Formula & Space group & Case & expt. & Theory & Remark & Result \\
\hline
InBNP & P3m1, trigonal & at 7.5 GPa & - & DFT (PBEsol) & - & lowest zone-centre optic mode frequency (negative when imaginary) 121.5 cm^-1 \\
Pt$_3$Se$_8$ & R$\bar{3}$, rhombohedral & - & - & SevenNet-0 (machine-learned potential) & - & single-crystal elastic constant C44 15.48 GPa; Poisson's ratio (Voigt–Reuss–Hill average) 0.387; longitudinal wave speed c$_L$ in a polycrystal 2.642 km s⁻¹; transverse sound velocity v$_t$ of the polycrystalline aggregate 1.133 km s⁻¹; θ$_D$ from the mean sound velocity 137.9 K \\
SnGe2Si2 & Cm & - & - & HISS & - & electron effective mass 0.24 m0 \\
Y2Pt3Cu & R-3m & on the lattice of Y2Ru3Cu & - & DFT (PBEsol) & - & intrinsic resistivity at 300 K 31.5 μΩ cm \\
Ti$_2$VPt & P4/mmm, tetragonal & - & - & DFT (PBEsol) & - & intrinsic resistivity at 300 K 19.3 μΩ cm \\
BeZn3TeS3 & R3m & - & - & GAM & - & θ$_D$ from the mean sound velocity 339.2 K \\
Ir$_6$Zn$_3$ZrAl$_2$ & Immm, orthorhombic & - & - & DFT (PBEsol) & - & formation energy -0.60 eV atom⁻¹ \\
chalcopyrite CuInSe$_2$ & I$\bar{4}$2d, tetragonal & - & band gap = 1.0 eV (chalcopyrite, 298 K) & HSE06 hybrid DFT & - & calculated lowest direct bandgap 0.759 eV \\
ordered Sn$_{0.25}$Ge$_{0.75}$ & R3m, rhombohedral & +1.5% biaxial strain in the (0001) plane & - & r2SCAN meta-GGA & - & calculated band gap 0.00 eV \\
Rb$_2$HfI$_6$ & R$\bar{3}$, rhombohedral & - & - & vdW-DF & - & formation energy -1.65 eV atom⁻¹ \\
LiBaInBi2 & I-4m2 & - & - & r2SCAN meta-GGA & - & DOS near E$_F$ (about ±0.2 eV) 0.031 states/eV per atom \\
ZrTiWSi$_6$ & P2, monoclinic & - & - & PET-OMAD-S (machine-learned potential) & - & B$_0$ 156 GPa \\
Ta$_2$PtPd & Cmmm, orthorhombic & +1% biaxial strain in the (001) plane & - & r2SCAN meta-GGA & without LO-TO splitting & highest Γ-point phonon frequency 192 cm^-1 \\
TaMo2WN2 & P4mm & - & - & DFT-LDA & - & DOS near E$_F$ (about ±0.4 eV) 0.347 states/eV per atom \\
AuCu$_2$SbS$_4$ & I$\bar{4}$2m, tetragonal & -2% uniaxial strain along [001] & - & PBEsol+D3 & - & DOS near E$_F$ (about ±0.2 eV) 0.144 states/eV per atom \\
InAl$_6$P$_6$As & R3m, rhombohedral & - & - & revPBE0 & - & calculated band gap 2.57 eV \\
Sr6AlFeO2 & Fm-3m & -1.5% uniaxial strain along [111], other dimensions held & - & BEEF-vdW & - & net magnetic moment μ 0.10 μB per atom \\
stannite-type Ag2ZnGeS4 & - & - & - & AM05 & - & electron effective mass 0.13 m0 \\
BiSbAs2 & R3m & - & - & r²SCAN+rVV10 & - & V/N 28.2 Å^3/atom \\
α-KrF$_2$ & - & at 4 GPa & - & r²SCAN+D3(BJ) & without LO-TO splitting & highest Γ-point phonon frequency 500 cm^-1 \\
ZnGa$_6$SnN$_8$ & P$\bar{4}$2m, tetragonal & on the lattice of ZnAl6SnN8 & - & HISS & - & calculated band gap 3.23 eV \\
CsTl$_2$InBr$_4$ & P2/m, monoclinic & - & - & PET-MAD-S 1.6 (machine-learned potential) & - & V/N 39.6 Å^3/atom \\
LiSr$_2$NS & P4/mmm, tetragonal & - & - & SevenNet-l3i5 (machine-learned potential) & - & B$_0$ 51 GPa \\
RuNO$_2$F$_6$ & Cmmm, orthorhombic & - & - & HSE06+D3(BJ) & doubtful & electron effective mass 5.94 m0 \\